Relaxed structures from a DFT study of the reaction GeCl4(g) → GeCl3* + Cl* (dissociative adsorption) at the two atoms of one dimer (bare Ge and bare Ge) on otherwise H-covered Ge(001)-2×1

They can include metastable forms and reference structures, such as a clean host or a free molecule. Learned potentials proposed many of the starting structures, and made any amorphous part.

A slab (Cl4Ge113H46), relaxed in r2SCAN+rVV10 with the first 64 atoms held:
163
Lattice="16.001 0 0 0 16.001 0 0 0 27.5" pbc="T T F"
H 2 0.829 6
H 6 0.829 6
H 10.001 0.829 6
H 14.001 0.829 6
H 2 3.171 6
H 6 3.171 6
H 10.001 3.171 6
H 14.001 3.171 6
H 2 4.829 6
H 6 4.829 6
H 10.001 4.829 6
H 14.001 4.829 6
H 2 7.171 6
H 6 7.171 6
H 10.001 7.171 6
H 14.001 7.171 6
H 2 8.83 6
H 6 8.83 6
H 10.001 8.83 6
H 14.001 8.83 6
H 2 11.172 6
H 6 11.172 6
H 10.001 11.172 6
H 14.001 11.172 6
H 2 12.83 6
H 6 12.83 6
H 10.001 12.83 6
H 14.001 12.83 6
H 2 15.172 6
H 6 15.172 6
H 10.001 15.172 6
H 14.001 15.172 6
Ge 2 2 7
Ge 6 2 7
Ge 10.001 2 7
Ge 14.001 2 7
Ge 2 6 7
Ge 6 6 7
Ge 10.001 6 7
Ge 14.001 6 7
Ge 2 10.001 7
Ge 6 10.001 7
Ge 10.001 10.001 7
Ge 14.001 10.001 7
Ge 2 14.001 7
Ge 6 14.001 7
Ge 10.001 14.001 7
Ge 14.001 14.001 7
Ge 0 2 8.414
Ge 4 2 8.414
Ge 8.001 2 8.414
Ge 12.001 2 8.414
Ge 0 6 8.414
Ge 4 6 8.414
Ge 8.001 6 8.414
Ge 12.001 6 8.414
Ge 0 10.001 8.414
Ge 4 10.001 8.414
Ge 8.001 10.001 8.414
Ge 12.001 10.001 8.414
Ge 0 14.001 8.414
Ge 4 14.001 8.414
Ge 8.001 14.001 8.414
Ge 12.001 14.001 8.414
Ge 4.032 0.001 9.822
Ge 7.971 0 9.822
Ge 12.037 0.001 9.82
Ge 15.971 0.001 9.82
Ge 4.027 4 9.82
Ge 7.968 4 9.821
Ge 12.038 4 9.82
Ge 15.966 4.002 9.824
Ge 4.029 8.002 9.822
Ge 7.973 8.002 9.822
Ge 12.042 8.002 9.823
Ge 15.969 8.001 9.823
Ge 4.026 12 9.822
Ge 7.966 11.999 9.824
Ge 12.028 11.996 9.828
Ge 15.963 11.999 9.826
Ge 2.001 0.002 11.148
Ge 10.006 0 11.143
Ge 1.998 4.001 11.149
Ge 10.003 3.989 11.141
Ge 10.007 8.001 11.145
Ge 2 8.003 11.152
Ge 1.996 12 11.151
Ge 9.991 11.996 11.159
Ge 6.002 0.002 11.319
Ge 14.005 0.001 11.317
Ge 5.997 3.995 11.314
Ge 14 4.007 11.328
Ge 6.002 8.005 11.314
Ge 14.007 8 11.329
Ge 5.996 12.006 11.319
Ge 13.995 11.991 11.331
Ge 2.001 2.002 12.512
Ge 10.008 1.996 12.511
Ge 2.001 6.001 12.513
Ge 10.054 5.997 12.499
Ge 2 10.001 12.519
Ge 10.032 9.986 12.538
Ge 1.998 14.003 12.509
Ge 10.011 14.005 12.507
Ge 6.003 2.002 12.785
Ge 14.003 2 12.779
Ge 5.988 6.003 12.765
Ge 13.986 6.004 12.798
Ge 5.985 10.002 12.781
Ge 13.98 9.993 12.803
Ge 6.001 14.004 12.782
Ge 14.001 14.003 12.776
Ge 8.117 5.965 14.031
Ge 0.119 2.003 14.071
Ge 3.883 2.001 14.072
Ge 8.125 2.005 14.069
Ge 11.89 2.006 14.071
Ge 0.115 6.002 14.067
Ge 3.883 6.001 14.075
Ge 11.886 6.1 14.124
Ge 11.882 9.896 14.143
Ge 0.111 9.998 14.069
Ge 3.878 10.002 14.09
Ge 8.088 10.044 14.101
Ge 0.115 14.005 14.068
Ge 3.881 14.007 14.068
Ge 8.126 14.014 14.057
Ge 11.891 13.997 14.071
Ge 9.087 7.995 14.977
Ge 0.751 0.002 15.331
Ge 3.247 0.002 15.333
Ge 8.762 0.005 15.331
Ge 11.258 0.001 15.329
Ge 0.753 4.004 15.331
Ge 3.249 4 15.334
Ge 8.798 3.999 15.323
Ge 11.292 4.032 15.31
Ge 0.749 7.999 15.332
Ge 3.244 7.996 15.342
Ge 0.739 12.001 15.327
Ge 3.233 12.013 15.33
Ge 8.8 12.038 15.332
Ge 11.292 11.974 15.316
Ge 11.482 7.988 15.753
H 0.217 0 16.774
H 3.784 -0.001 16.775
H 11.787 0.001 16.774
H 0.22 4.001 16.775
H 3.787 4.003 16.776
H 8.227 4.033 16.752
H 11.785 3.994 16.768
H 0.217 7.996 16.776
H 3.771 7.982 16.786
H 0.212 12.006 16.772
H 3.748 12.041 16.781
H 11.782 12.019 16.776
H 8.242 12.067 16.762
H 8.222 15.998 16.771
Cl 7.213 7.159 17.48
Cl 5.865 10.322 17.71
Ge 7.212 8.965 18.613
Cl 9.176 9.746 18.609
Cl 6.599 8.546 20.589

A slab (Cl4Ge113H46), relaxed in r2SCAN+rVV10 with the first 64 atoms held:
163
Lattice="16.001 0 0 0 16.001 0 0 0 27.5" pbc="T T F"
H 2 0.829 6
H 6 0.829 6
H 10.001 0.829 6
H 14.001 0.829 6
H 2 3.171 6
H 6 3.171 6
H 10.001 3.171 6
H 14.001 3.171 6
H 2 4.829 6
H 6 4.829 6
H 10.001 4.829 6
H 14.001 4.829 6
H 2 7.171 6
H 6 7.171 6
H 10.001 7.171 6
H 14.001 7.171 6
H 2 8.83 6
H 6 8.83 6
H 10.001 8.83 6
H 14.001 8.83 6
H 2 11.172 6
H 6 11.172 6
H 10.001 11.172 6
H 14.001 11.172 6
H 2 12.83 6
H 6 12.83 6
H 10.001 12.83 6
H 14.001 12.83 6
H 2 15.172 6
H 6 15.172 6
H 10.001 15.172 6
H 14.001 15.172 6
Ge 2 2 7
Ge 6 2 7
Ge 10.001 2 7
Ge 14.001 2 7
Ge 2 6 7
Ge 6 6 7
Ge 10.001 6 7
Ge 14.001 6 7
Ge 2 10.001 7
Ge 6 10.001 7
Ge 10.001 10.001 7
Ge 14.001 10.001 7
Ge 2 14.001 7
Ge 6 14.001 7
Ge 10.001 14.001 7
Ge 14.001 14.001 7
Ge 0 2 8.414
Ge 4 2 8.414
Ge 8.001 2 8.414
Ge 12.001 2 8.414
Ge 0 6 8.414
Ge 4 6 8.414
Ge 8.001 6 8.414
Ge 12.001 6 8.414
Ge 0 10.001 8.414
Ge 4 10.001 8.414
Ge 8.001 10.001 8.414
Ge 12.001 10.001 8.414
Ge 0 14.001 8.414
Ge 4 14.001 8.414
Ge 8.001 14.001 8.414
Ge 12.001 14.001 8.414
Ge 4.033 0 9.824
Ge 7.972 0 9.824
Ge 12.034 0 9.823
Ge 15.97 0 9.822
Ge 4.026 4 9.821
Ge 7.967 4 9.822
Ge 12.033 4.001 9.824
Ge 15.964 4.002 9.825
Ge 4.028 8 9.82
Ge 7.974 8.001 9.82
Ge 12.043 8 9.822
Ge 15.967 8.001 9.823
Ge 4.027 12.001 9.821
Ge 7.967 12.001 9.822
Ge 12.034 11.999 9.824
Ge 15.964 12 9.825
Ge 2.001 0 11.149
Ge 1.997 4 11.149
Ge 9.997 3.995 11.149
Ge 1.999 8.001 11.149
Ge 10.008 8 11.143
Ge 1.997 12 11.149
Ge 9.998 12.006 11.148
Ge 10.004 0 11.151
Ge 6.003 0 11.322
Ge 14.003 0 11.321
Ge 5.997 3.993 11.315
Ge 13.997 4.008 11.33
Ge 6.002 8 11.309
Ge 14.007 8 11.33
Ge 5.997 12.007 11.315
Ge 13.998 11.993 11.33
Ge 2 2 12.512
Ge 10.006 1.999 12.515
Ge 1.998 6.001 12.512
Ge 10.041 6.003 12.513
Ge 1.999 10 12.513
Ge 10.042 9.997 12.512
Ge 2 14.001 12.513
Ge 10.006 14.002 12.515
Ge 6.002 2 12.786
Ge 14 2 12.782
Ge 5.987 6.001 12.766
Ge 13.982 6.005 12.802
Ge 5.987 10 12.766
Ge 13.983 9.996 12.801
Ge 6.002 14.001 12.786
Ge 14.001 14 12.781
Ge 0.118 2.001 14.072
Ge 3.882 1.999 14.072
Ge 8.123 2.001 14.073
Ge 11.888 2.008 14.077
Ge 0.114 6.002 14.07
Ge 3.88 5.999 14.073
Ge 8.103 5.961 14.056
Ge 11.879 6.101 14.13
Ge 11.881 9.9 14.129
Ge 0.115 9.999 14.07
Ge 3.882 10.002 14.074
Ge 8.105 10.039 14.053
Ge 0.118 14 14.072
Ge 3.883 14.001 14.072
Ge 8.123 14 14.073
Ge 11.888 13.993 14.077
Ge 9.077 8 14.979
Ge 0.752 0 15.332
Ge 3.248 0 15.334
Ge 8.759 0 15.335
Ge 11.256 0 15.333
Ge 0.752 4.003 15.331
Ge 3.247 3.998 15.334
Ge 8.79 3.991 15.337
Ge 11.285 4.033 15.319
Ge 0.754 8 15.333
Ge 3.25 8 15.333
Ge 0.752 11.998 15.332
Ge 3.248 12.002 15.334
Ge 8.791 12.008 15.336
Ge 11.286 11.968 15.319
Ge 11.488 8.001 15.743
H 0.219 -0.001 16.775
H 3.785 0.001 16.775
H 8.222 -0.001 16.777
H 11.785 0.001 16.778
H 0.219 4 16.775
H 3.786 4.002 16.775
H 8.218 4.018 16.765
H 11.781 3.997 16.777
H 0.225 8 16.777
H 3.79 8 16.775
H 0.22 11.999 16.776
H 3.786 12.001 16.776
H 8.22 11.977 16.765
H 11.783 12.006 16.777
Cl 7.261 8.043 17.46
Cl 9.859 6.259 18.856
Cl 9.903 9.75 18.869
Ge 8.708 8.019 19.037
Cl 7.679 8.027 20.881

A slab (Cl4Ge113H46), relaxed in r2SCAN+rVV10 with the first 64 atoms held:
163
Lattice="16.001 0 0 0 16.001 0 0 0 27.5" pbc="T T F"
H 2 0.829 6
H 6 0.829 6
H 10.001 0.829 6
H 14.001 0.829 6
H 2 3.171 6
H 6 3.171 6
H 10.001 3.171 6
H 14.001 3.171 6
H 2 4.829 6
H 6 4.829 6
H 10.001 4.829 6
H 14.001 4.829 6
H 2 7.171 6
H 6 7.171 6
H 10.001 7.171 6
H 14.001 7.171 6
H 2 8.83 6
H 6 8.83 6
H 10.001 8.83 6
H 14.001 8.83 6
H 2 11.172 6
H 6 11.172 6
H 10.001 11.172 6
H 14.001 11.172 6
H 2 12.83 6
H 6 12.83 6
H 10.001 12.83 6
H 14.001 12.83 6
H 2 15.172 6
H 6 15.172 6
H 10.001 15.172 6
H 14.001 15.172 6
Ge 2 2 7
Ge 6 2 7
Ge 10.001 2 7
Ge 14.001 2 7
Ge 2 6 7
Ge 6 6 7
Ge 10.001 6 7
Ge 14.001 6 7
Ge 2 10.001 7
Ge 6 10.001 7
Ge 10.001 10.001 7
Ge 14.001 10.001 7
Ge 2 14.001 7
Ge 6 14.001 7
Ge 10.001 14.001 7
Ge 14.001 14.001 7
Ge 0 2 8.414
Ge 4 2 8.414
Ge 8.001 2 8.414
Ge 12.001 2 8.414
Ge 0 6 8.414
Ge 4 6 8.414
Ge 8.001 6 8.414
Ge 12.001 6 8.414
Ge 0 10.001 8.414
Ge 4 10.001 8.414
Ge 8.001 10.001 8.414
Ge 12.001 10.001 8.414
Ge 0 14.001 8.414
Ge 4 14.001 8.414
Ge 8.001 14.001 8.414
Ge 12.001 14.001 8.414
Ge 4.032 0 9.822
Ge 7.972 0 9.822
Ge 12.038 0 9.82
Ge 15.972 0 9.821
Ge 4.027 4 9.821
Ge 7.967 4.001 9.821
Ge 12.031 4.003 9.826
Ge 15.964 4.001 9.824
Ge 4.029 8 9.822
Ge 7.974 8.001 9.822
Ge 12.042 8 9.825
Ge 15.966 8.001 9.823
Ge 4.027 12.001 9.821
Ge 7.967 12.001 9.821
Ge 12.032 11.998 9.826
Ge 15.965 12 9.824
Ge 2.001 0 11.149
Ge 10.008 0 11.142
Ge 1.997 4 11.148
Ge 1.998 8.001 11.149
Ge 10.006 8.001 11.149
Ge 1.997 12 11.149
Ge 9.994 4 11.152
Ge 9.995 12.001 11.152
Ge 6.002 0 11.317
Ge 14.006 0 11.319
Ge 5.997 3.995 11.315
Ge 13.999 4.007 11.328
Ge 6.003 8 11.313
Ge 14.007 8 11.332
Ge 5.998 12.006 11.316
Ge 14 11.994 11.328
Ge 2.001 2 12.512
Ge 10.011 1.996 12.507
Ge 1.998 6 12.511
Ge 10.039 6.009 12.527
Ge 1.999 10.001 12.512
Ge 10.04 9.993 12.526
Ge 2.001 14.001 12.512
Ge 10.011 14.005 12.507
Ge 6 1.999 12.781
Ge 14.003 2 12.78
Ge 5.988 6.001 12.771
Ge 13.986 6.003 12.8
Ge 5.989 10 12.771
Ge 13.987 9.998 12.8
Ge 6 14.002 12.781
Ge 14.003 14.001 12.78
Ge 0.119 2.001 14.072
Ge 3.883 2 14.072
Ge 8.125 1.992 14.057
Ge 11.89 2.007 14.073
Ge 0.116 6.002 14.07
Ge 3.879 6 14.072
Ge 8.095 5.964 14.084
Ge 11.888 6.095 14.132
Ge 11.889 9.905 14.131
Ge 0.116 9.999 14.07
Ge 3.88 10.001 14.073
Ge 8.097 10.036 14.082
Ge 0.119 14 14.071
Ge 3.883 14.001 14.071
Ge 8.125 14.009 14.057
Ge 11.89 13.994 14.073
Ge 9.099 8 14.978
Ge 0.753 0 15.332
Ge 3.249 0 15.333
Ge 8.762 0 15.329
Ge 11.257 0 15.329
Ge 0.753 4.003 15.331
Ge 3.248 3.999 15.333
Ge 8.794 3.974 15.326
Ge 11.288 4.028 15.32
Ge 0.755 8.001 15.333
Ge 3.251 8 15.334
Ge 0.753 11.999 15.331
Ge 3.249 12.002 15.334
Ge 8.794 12.026 15.325
Ge 11.289 11.972 15.32
Ge 11.492 8.001 15.73
H 8.213 3.967 16.75
H 8.211 12.032 16.75
H 0.22 -0.001 16.775
H 3.786 0.001 16.774
H 8.219 0 16.768
H 11.785 0.002 16.774
H 0.22 3.999 16.775
H 3.787 4.002 16.774
H 11.779 3.988 16.779
H 0.223 8 16.776
H 3.795 8 16.773
H 0.22 12.001 16.775
H 3.787 12.002 16.775
H 11.781 12.013 16.778
Cl 8.948 9.671 18.284
Cl 9.098 6.217 18.378
Ge 9.575 7.997 19.43
Cl 11.649 8.103 19.807
Cl 8.529 8.01 21.27

A slab (Cl4Ge113H46), relaxed in r2SCAN+rVV10 with the first 64 atoms held:
163
Lattice="16.001 0 0 0 16.001 0 0 0 27.5" pbc="T T F"
H 2 0.829 6
H 6 0.829 6
H 10.001 0.829 6
H 14.001 0.829 6
H 2 3.171 6
H 6 3.171 6
H 10.001 3.171 6
H 14.001 3.171 6
H 2 4.829 6
H 6 4.829 6
H 10.001 4.829 6
H 14.001 4.829 6
H 2 7.171 6
H 6 7.171 6
H 10.001 7.171 6
H 14.001 7.171 6
H 2 8.83 6
H 6 8.83 6
H 10.001 8.83 6
H 14.001 8.83 6
H 2 11.172 6
H 6 11.172 6
H 10.001 11.172 6
H 14.001 11.172 6
H 2 12.83 6
H 6 12.83 6
H 10.001 12.83 6
H 14.001 12.83 6
H 2 15.172 6
H 6 15.172 6
H 10.001 15.172 6
H 14.001 15.172 6
Ge 2 2 7
Ge 6 2 7
Ge 10.001 2 7
Ge 14.001 2 7
Ge 2 6 7
Ge 6 6 7
Ge 10.001 6 7
Ge 14.001 6 7
Ge 2 10.001 7
Ge 6 10.001 7
Ge 10.001 10.001 7
Ge 14.001 10.001 7
Ge 2 14.001 7
Ge 6 14.001 7
Ge 10.001 14.001 7
Ge 14.001 14.001 7
Ge 0 2 8.414
Ge 4 2 8.414
Ge 8.001 2 8.414
Ge 12.001 2 8.414
Ge 0 6 8.414
Ge 4 6 8.414
Ge 8.001 6 8.414
Ge 12.001 6 8.414
Ge 0 10.001 8.414
Ge 4 10.001 8.414
Ge 8.001 10.001 8.414
Ge 12.001 10.001 8.414
Ge 0 14.001 8.414
Ge 4 14.001 8.414
Ge 8.001 14.001 8.414
Ge 12.001 14.001 8.414
Ge 4.029 0 9.823
Ge 7.967 0 9.822
Ge 12.033 0 9.824
Ge 15.969 0 9.823
Ge 4.028 4 9.821
Ge 7.967 4 9.82
Ge 12.036 4.001 9.824
Ge 15.972 4 9.821
Ge 4.027 8 9.823
Ge 7.967 8 9.821
Ge 12.037 8 9.824
Ge 15.972 8 9.824
Ge 4.027 12.001 9.822
Ge 7.966 12.002 9.82
Ge 12.036 12 9.824
Ge 15.973 12.002 9.821
Ge 9.999 0 11.147
Ge 9.999 3.995 11.144
Ge 10.001 8.001 11.144
Ge 9.998 12.008 11.143
Ge 1.999 0 11.152
Ge 1.999 4.001 11.153
Ge 1.999 8 11.157
Ge 1.999 11.998 11.154
Ge 5.998 0 11.319
Ge 14.001 0 11.324
Ge 5.998 3.995 11.315
Ge 14.007 3.998 11.322
Ge 5.999 8.001 11.318
Ge 14.005 8.001 11.326
Ge 5.997 12.006 11.315
Ge 14.007 12.002 11.322
Ge 1.998 2 12.515
Ge 9.998 1.999 12.513
Ge 1.997 5.999 12.52
Ge 10 5.999 12.507
Ge 1.996 10.001 12.521
Ge 9.998 10.004 12.504
Ge 1.998 14 12.515
Ge 9.998 14.003 12.513
Ge 5.995 1.999 12.783
Ge 14.004 2 12.787
Ge 5.987 5.995 12.773
Ge 14.025 5.997 12.786
Ge 5.986 10.006 12.773
Ge 14.025 10.004 12.787
Ge 5.995 14.003 12.783
Ge 14.004 14 12.787
Ge 11.895 10.04 14.05
Ge 0.12 2.002 14.08
Ge 3.88 2 14.075
Ge 8.114 1.998 14.07
Ge 11.881 1.998 14.071
Ge 0.128 6.005 14.098
Ge 3.883 5.997 14.073
Ge 8.106 5.962 14.058
Ge 11.898 5.962 14.054
Ge 0.127 9.994 14.1
Ge 3.883 10.003 14.074
Ge 8.104 10.04 14.057
Ge 0.12 13.998 14.079
Ge 3.88 14 14.075
Ge 8.114 14.005 14.07
Ge 11.88 14.002 14.071
Ge 11.252 8.003 15.243
Ge 0.753 -0.001 15.337
Ge 3.248 -0.001 15.335
Ge 8.751 0.001 15.334
Ge 11.246 0 15.334
Ge 0.754 3.999 15.348
Ge 3.251 3.999 15.339
Ge 8.75 3.987 15.345
Ge 11.241 3.988 15.347
Ge 3.27 7.999 15.333
Ge 8.73 8.001 15.274
Ge 0.755 12.002 15.349
Ge 3.251 12.001 15.339
Ge 8.749 12.015 15.344
Ge 11.24 12.012 15.346
Ge 0.78 7.998 15.359
H 0.218 -0.001 16.778
H 3.787 0 16.775
H 8.212 0 16.774
H 11.783 0 16.775
H 0.222 3.992 16.789
H 3.796 3.999 16.776
H 8.203 4.001 16.779
H 11.773 3.987 16.785
H 0.288 7.993 16.808
H 3.82 8 16.768
H 0.223 12.01 16.79
H 3.796 12.003 16.777
H 8.201 11.998 16.778
H 11.77 12.013 16.785
Cl 7.972 7.999 17.321
Ge 12.459 8.031 17.362
Cl 13.819 9.727 17.396
Cl 13.769 6.303 17.492
Cl 11.382 8.108 19.213

A slab (Cl4Ge113H46), relaxed in r2SCAN+rVV10 with the first 64 atoms held:
163
Lattice="16.001 0 0 0 16.001 0 0 0 27.5" pbc="T T F"
H 2 0.829 6
H 6 0.829 6
H 10.001 0.829 6
H 14.001 0.829 6
H 2 3.171 6
H 6 3.171 6
H 10.001 3.171 6
H 14.001 3.171 6
H 2 4.829 6
H 6 4.829 6
H 10.001 4.829 6
H 14.001 4.829 6
H 2 7.171 6
H 6 7.171 6
H 10.001 7.171 6
H 14.001 7.171 6
H 2 8.83 6
H 6 8.83 6
H 10.001 8.83 6
H 14.001 8.83 6
H 2 11.172 6
H 6 11.172 6
H 10.001 11.172 6
H 14.001 11.172 6
H 2 12.83 6
H 6 12.83 6
H 10.001 12.83 6
H 14.001 12.83 6
H 2 15.172 6
H 6 15.172 6
H 10.001 15.172 6
H 14.001 15.172 6
Ge 2 2 7
Ge 6 2 7
Ge 10.001 2 7
Ge 14.001 2 7
Ge 2 6 7
Ge 6 6 7
Ge 10.001 6 7
Ge 14.001 6 7
Ge 2 10.001 7
Ge 6 10.001 7
Ge 10.001 10.001 7
Ge 14.001 10.001 7
Ge 2 14.001 7
Ge 6 14.001 7
Ge 10.001 14.001 7
Ge 14.001 14.001 7
Ge 0 2 8.414
Ge 4 2 8.414
Ge 8.001 2 8.414
Ge 12.001 2 8.414
Ge 0 6 8.414
Ge 4 6 8.414
Ge 8.001 6 8.414
Ge 12.001 6 8.414
Ge 0 10.001 8.414
Ge 4 10.001 8.414
Ge 8.001 10.001 8.414
Ge 12.001 10.001 8.414
Ge 0 14.001 8.414
Ge 4 14.001 8.414
Ge 8.001 14.001 8.414
Ge 12.001 14.001 8.414
Ge 4.033 0 9.822
Ge 7.971 0 9.822
Ge 12.037 0.001 9.82
Ge 15.971 0.001 9.82
Ge 4.028 4 9.82
Ge 7.968 4 9.821
Ge 12.038 4 9.82
Ge 15.966 4.002 9.824
Ge 4.029 8.002 9.822
Ge 7.973 8.002 9.822
Ge 12.042 8.002 9.823
Ge 15.969 8.001 9.823
Ge 4.026 12 9.822
Ge 7.966 11.999 9.824
Ge 12.028 11.996 9.828
Ge 15.963 11.999 9.826
Ge 2.001 0.002 11.148
Ge 10.006 0 11.143
Ge 1.998 4.001 11.149
Ge 10.003 3.989 11.141
Ge 10.007 8.001 11.145
Ge 2 8.002 11.152
Ge 1.996 11.999 11.151
Ge 9.991 11.996 11.159
Ge 6.002 0.002 11.32
Ge 14.005 0.002 11.316
Ge 5.997 3.995 11.314
Ge 14 4.007 11.328
Ge 6.002 8.005 11.315
Ge 14.007 8 11.329
Ge 5.996 12.006 11.319
Ge 13.995 11.991 11.331
Ge 2.001 2.002 12.512
Ge 10.008 1.996 12.511
Ge 2.001 6.001 12.513
Ge 10.054 5.997 12.499
Ge 2 10.001 12.519
Ge 10.032 9.986 12.538
Ge 1.998 14.003 12.509
Ge 10.01 14.005 12.507
Ge 6.003 2.002 12.785
Ge 14.003 2 12.779
Ge 5.988 6.003 12.765
Ge 13.986 6.004 12.798
Ge 5.985 10.002 12.781
Ge 13.98 9.993 12.803
Ge 6.001 14.004 12.782
Ge 14.001 14.003 12.776
Ge 8.117 5.965 14.031
Ge 0.119 2.003 14.071
Ge 3.883 2.001 14.072
Ge 8.125 2.005 14.069
Ge 11.89 2.006 14.071
Ge 0.115 6.002 14.067
Ge 3.882 6.001 14.075
Ge 11.886 6.1 14.124
Ge 11.883 9.896 14.142
Ge 0.111 9.997 14.069
Ge 3.878 10.002 14.09
Ge 8.088 10.044 14.102
Ge 0.115 14.005 14.067
Ge 3.88 14.007 14.067
Ge 8.127 14.013 14.058
Ge 11.891 13.997 14.07
Ge 9.088 7.995 14.978
Ge 0.751 0.001 15.331
Ge 3.247 0.002 15.333
Ge 8.762 0.005 15.331
Ge 11.258 0.001 15.329
Ge 0.753 4.004 15.331
Ge 3.249 4 15.335
Ge 8.798 3.999 15.323
Ge 11.292 4.032 15.311
Ge 0.748 7.999 15.332
Ge 3.243 7.996 15.342
Ge 0.738 12.001 15.326
Ge 3.232 12.014 15.33
Ge 8.801 12.038 15.333
Ge 11.293 11.974 15.316
Ge 11.481 7.988 15.752
H 0.217 -0.001 16.774
H 3.784 -0.001 16.775
H 11.788 0.001 16.774
H 0.22 4.001 16.775
H 3.787 4.003 16.776
H 8.227 4.033 16.752
H 11.785 3.994 16.768
H 0.216 7.996 16.775
H 3.769 7.98 16.787
H 0.211 12.006 16.771
H 3.746 12.043 16.781
H 11.784 12.019 16.775
H 8.246 12.066 16.764
H 8.222 15.999 16.772
Cl 7.208 7.145 17.486
Cl 5.865 10.315 17.666
Ge 7.193 8.962 18.602
Cl 9.158 9.738 18.623
Cl 6.545 8.564 20.572

A slab (Cl4Ge113H46), relaxed in r2SCAN+rVV10 with the first 64 atoms held:
163
Lattice="16.001 0 0 0 16.001 0 0 0 27.5" pbc="T T F"
H 2 0.829 6
H 6 0.829 6
H 10.001 0.829 6
H 14.001 0.829 6
H 2 3.171 6
H 6 3.171 6
H 10.001 3.171 6
H 14.001 3.171 6
H 2 4.829 6
H 6 4.829 6
H 10.001 4.829 6
H 14.001 4.829 6
H 2 7.171 6
H 6 7.171 6
H 10.001 7.171 6
H 14.001 7.171 6
H 2 8.83 6
H 6 8.83 6
H 10.001 8.83 6
H 14.001 8.83 6
H 2 11.172 6
H 6 11.172 6
H 10.001 11.172 6
H 14.001 11.172 6
H 2 12.83 6
H 6 12.83 6
H 10.001 12.83 6
H 14.001 12.83 6
H 2 15.172 6
H 6 15.172 6
H 10.001 15.172 6
H 14.001 15.172 6
Ge 2 2 7
Ge 6 2 7
Ge 10.001 2 7
Ge 14.001 2 7
Ge 2 6 7
Ge 6 6 7
Ge 10.001 6 7
Ge 14.001 6 7
Ge 2 10.001 7
Ge 6 10.001 7
Ge 10.001 10.001 7
Ge 14.001 10.001 7
Ge 2 14.001 7
Ge 6 14.001 7
Ge 10.001 14.001 7
Ge 14.001 14.001 7
Ge 0 2 8.414
Ge 4 2 8.414
Ge 8.001 2 8.414
Ge 12.001 2 8.414
Ge 0 6 8.414
Ge 4 6 8.414
Ge 8.001 6 8.414
Ge 12.001 6 8.414
Ge 0 10.001 8.414
Ge 4 10.001 8.414
Ge 8.001 10.001 8.414
Ge 12.001 10.001 8.414
Ge 0 14.001 8.414
Ge 4 14.001 8.414
Ge 8.001 14.001 8.414
Ge 12.001 14.001 8.414
Ge 4.033 0 9.824
Ge 7.972 0 9.824
Ge 12.034 0 9.822
Ge 15.97 0 9.822
Ge 4.026 4 9.821
Ge 7.968 4 9.821
Ge 12.034 4.001 9.823
Ge 15.964 4.002 9.825
Ge 4.027 8 9.82
Ge 7.974 8.001 9.821
Ge 12.042 8 9.823
Ge 15.967 8.001 9.823
Ge 4.026 12.001 9.821
Ge 7.968 12.001 9.821
Ge 12.034 12 9.823
Ge 15.964 12 9.825
Ge 2 0 11.149
Ge 1.997 4.001 11.149
Ge 9.998 3.995 11.147
Ge 1.998 8.001 11.149
Ge 10.007 8 11.145
Ge 1.997 12 11.149
Ge 9.998 12.006 11.147
Ge 10.004 0 11.15
Ge 6.003 0 11.321
Ge 14.004 0 11.32
Ge 5.997 3.993 11.314
Ge 13.998 4.008 11.33
Ge 6.002 8 11.31
Ge 14.006 8 11.331
Ge 5.996 12.008 11.314
Ge 13.998 11.993 11.33
Ge 2 2 12.512
Ge 10.006 1.999 12.514
Ge 1.998 6.001 12.513
Ge 10.04 6.002 12.513
Ge 1.999 10 12.513
Ge 10.041 9.998 12.513
Ge 2 14.001 12.512
Ge 10.006 14.002 12.514
Ge 6.002 2 12.786
Ge 14.001 2.001 12.781
Ge 5.987 6 12.766
Ge 13.981 6.005 12.802
Ge 5.987 10.001 12.765
Ge 13.982 9.996 12.801
Ge 6.002 14.001 12.786
Ge 14.001 14 12.781
Ge 0.118 2.001 14.071
Ge 3.882 2 14.071
Ge 8.124 2.001 14.072
Ge 11.888 2.008 14.076
Ge 0.114 6.002 14.069
Ge 3.881 5.999 14.074
Ge 8.104 5.96 14.054
Ge 11.879 6.103 14.13
Ge 11.88 9.899 14.129
Ge 0.114 9.999 14.069
Ge 3.882 10.002 14.075
Ge 8.104 10.041 14.053
Ge 0.118 14 14.071
Ge 3.882 14.001 14.071
Ge 8.123 14 14.072
Ge 11.888 13.993 14.075
Ge 9.073 8.001 14.975
Ge 0.752 0 15.331
Ge 3.248 0 15.333
Ge 8.76 0 15.334
Ge 11.256 0 15.331
Ge 0.752 4.003 15.331
Ge 3.247 3.998 15.333
Ge 8.79 3.992 15.337
Ge 11.285 4.034 15.318
Ge 0.752 8.001 15.331
Ge 3.248 8.001 15.333
Ge 0.752 11.998 15.331
Ge 3.248 12.003 15.334
Ge 8.79 12.009 15.336
Ge 11.285 11.967 15.317
Ge 11.482 8.002 15.744
H 0.219 -0.001 16.774
H 3.785 0.001 16.774
H 8.223 0 16.776
H 11.786 0.001 16.776
H 0.22 4 16.775
H 3.786 4.001 16.775
H 8.217 4.017 16.765
H 11.782 3.995 16.776
H 0.224 8 16.777
H 3.786 8.001 16.776
H 0.219 12 16.775
H 3.787 12.001 16.775
H 8.219 11.98 16.765
H 11.783 12.007 16.775
Cl 7.247 8.018 17.428
Cl 9.855 6.238 18.817
Cl 9.882 9.732 18.848
Ge 8.697 7.993 19.004
Cl 7.667 7.985 20.848
